| Compound | Symmetry | Case | Method | Remark | Formation energy [eV] |
|---|---|---|---|---|---|
| Rh5NiS8 | I-4m2 | neutral Rh vacancy (4-fold site), 28-atom cell, from the pure elements | rSCAN | doubtful: it includes the strain energy of another functional's geometry | 1.46 |